Computed values

With PBEsol+DMFT, we obtain for Hf2MnB2 [P4/mbm] a highest long-lived on-site d-electron moment in the paramagnetic (PM) phase of 0.277 μB and a largest equal-time local magnetic moment of any d shell of 1.862 μB. Calculations on TaPd (110) [P4/nmm] (9.3-Å-thick slab) with PBEsol+DMFT yield a highest long-lived on-site d-electron moment in the paramagnetic (PM) phase of 0.016 μB, a largest equal-time local magnetic moment of any d shell of 0.822 μB and a quasiparticle mass renormalization of 1.009. Calculations on Al substituting for Fe in Sc2FePt [Fm-3m] (1 in 8) with PBEsol+DMFT yield a highest long-lived on-site d-electron moment in the paramagnetic (PM) phase of 0.501 μB and a largest equal-time local magnetic moment of any d shell of 1.744 μB. With PBEsol+DMFT, we obtain for a neutral Ga-on-Mn antisite in MnCo3Ga2 [P-3m1] (36-atom simulation cell) a highest long-lived on-site d-electron moment in the paramagnetic (PM) phase of 3.419 μB and a largest equal-time local magnetic moment of any d shell of 3.603 μB. With PBEsol+DMFT, we obtain for Ge substituting for Ga in VFeCoGa [F-43m] (12.5% Ge) a highest long-lived on-site d-electron moment in the paramagnetic (PM) phase of 0.662 μB and a largest equal-time local magnetic moment of any d shell of 1.826 μB. With PBEsol+DMFT, we obtain for As incorporated on the Ir sublattice in L12 VIr3 (1 of 24 replaced) a highest long-lived on-site d-electron moment in the paramagnetic (PM) phase of 0.336 μB and a largest equal-time local magnetic moment of any d shell of 1.848 μB. Calculations on a neutral H interstitial in RbLiPdF6 [P312] (27-atom cell) with PBEsol+DMFT yield a highest long-lived on-site d-electron moment in the paramagnetic (PM) phase of 0.898 μB and a largest equal-time local magnetic moment of any d shell of 1.169 μB. With PBEsol+DMFT, we obtain for a neutral Br vacancy (site 2 of 2) in CsCuBr3 [I4/mmm] (30-atom cell) a highest long-lived on-site d-electron moment in the paramagnetic (PM) phase of 0.049 μB and a largest equal-time local magnetic moment of any d shell of 0.358 μB.